When an O atom (bonded to 2 In and 1 Ga; 3.95 Å from the defect) at interstitial H (charge -1; as H on metal; nearest metals Zn at 1.7 Å, In at 1.8 Å, Zn at 2.9 Å, Ga at 3.2 Å and In at 3.4 Å) in InGaZnO4 (amorphous, quench rate = 270 K/ps) is calculated with DFT (r2SCAN) (remark: not checked against measurements; a learned potential made the glass; usually not the lowest form at this charge; includes a lasting rearrangement of the glass; without the cell's charged background, about 0.2 eV higher per unit of positive charge; with the core hole its sign may differ), the initial-state O 1s binding-energy shift (relative to its element's mean in the defect-free film) is 0.01 eV and the initial-state O 1s binding-energy shift (relative to the same atom without the defect) is 0.04 eV.